DFT results

When an isolated pair of neutral Br and Xe atoms (lowest electronic state found, the interaction energy over the bare nuclei's repulsion) is calculated with scalar-relativistic r2SCAN (remark: not checked against measurements), the interatomic screening function at 0.3 Å separation is 0.121, the interatomic screening function at 0.35 Å separation is 0.0967, the interatomic screening function at 0.4 Å separation is 0.0765, the interatomic screening function at 0.45 Å separation is 0.0609, the interatomic screening function at 0.5 Å separation is 0.0497 and the interatomic screening function at 0.6 Å separation is 0.0345.
When the P + Cs system (two neutral atoms in free space) (pair potential normalized to the Coulomb repulsion of the bare nuclei, lowest electronic state obtained) is calculated with scalar-relativistic r2SCAN (remark: not checked against measurements), the interatomic screening function at 2 Å separation is 0.000395, the interatomic screening function at 2.2 Å separation is 0.000136, the interatomic screening function at 2.4 Å separation is -1.72e-05 and the interatomic screening function at 2.6 Å separation is -0.000189.
When the Ne + Cs system (two neutral atoms in free space) (pair potential normalized to the Coulomb repulsion of the bare nuclei, lowest electronic state obtained) is calculated with scalar-relativistic r2SCAN (remark: not checked against measurements), the interatomic screening function at 1.2 Å separation is 0.00641, the interatomic screening function at 1.3 Å separation is 0.00487, the interatomic screening function at 1.4 Å separation is 0.00375, the interatomic screening function at 1.5 Å separation is 0.00291, the interatomic screening function at 1.6 Å separation is 0.00224 and the interatomic screening function at 1.8 Å separation is 0.00129.
We ran scalar-relativistic r2SCAN on an isolated pair of neutral Be and Nb atoms (lowest electronic state found, the interaction energy over the bare nuclei's repulsion) (remark: not checked against measurements) and found that its interatomic screening function at 1.4 Å separation is 0.00362, its interatomic screening function at 1.5 Å separation is 0.00258, its interatomic screening function at 1.6 Å separation is 0.00168, its interatomic screening function at 1.8 Å separation is 0.000306, its interatomic screening function at 2 Å separation is -0.000586 and its interatomic screening function at 2.2 Å separation is -0.00101.